[r²SCAN] orthorhombic Ti₂NiO₅ (space group No. 63): maximum on-site magnetic moment = 1.61 μ_B, magnetic polarization J = 0.00 T, ferromagnetic stabilization energy relative to the lowest competing magnetic order = -4 meV per magnetic atom
[r²SCAN] trigonal Mn₂DyO₆ (space group No. 162) (remark: 4f moments left out): maximum on-site magnetic moment = 2.29 μ_B, magnetic polarization J = 0.58 T, spin polarization ratio at the Fermi energy (absolute value) = 100 %, ferromagnetic stabilization energy relative to the lowest competing magnetic order = 13 meV per magnetic atom
[r²SCAN] orthorhombic Sn₃Fe (space group No. 64): maximum on-site magnetic moment = 2.48 μ_B, magnetic polarization J = 0.29 T, spin polarization ratio at the Fermi energy (absolute value) = 7 %, ferromagnetic stabilization energy relative to the lowest competing magnetic order = 5 meV per magnetic atom
[r²SCAN] rhombohedral CrAl₃O₆ (space group No. 146): maximum on-site magnetic moment = 2.40 μ_B, magnetic polarization J = 0.00 T, ferromagnetic stabilization energy relative to the lowest competing magnetic order = -2 meV per magnetic atom
[r²SCAN] tetragonal Sr₈K (space group No. 139) (remark: the magnetic order is undecided): maximum on-site magnetic moment = 0.08 μ_B, magnetic polarization J = 0.04 T, spin polarization ratio at the Fermi energy (absolute value) = 7 %
[r²SCAN] cubic VIn₃O₆ (space group No. 206): maximum on-site magnetic moment = 1.55 μ_B, magnetic polarization J = 0.00 T
[r²SCAN] monoclinic NiAg₂O₂ (space group No. 12) (remark: the magnetic order is undecided): maximum on-site magnetic moment = 0.88 μ_B, magnetic polarization J = 0.00 T, spin polarization ratio at the Fermi energy (absolute value) = 0.00 %, ferromagnetic stabilization energy relative to the lowest competing magnetic order = 0.0 meV per magnetic atom
[r²SCAN] monoclinic CoSc₂Si₂ (space group No. 12) (remark: the magnetic order is undecided): maximum on-site magnetic moment = 0.70 μ_B, magnetic polarization J = 0.06 T, spin polarization ratio at the Fermi energy (absolute value) = 36 %, ferromagnetic stabilization energy relative to the lowest competing magnetic order = -2 meV per magnetic atom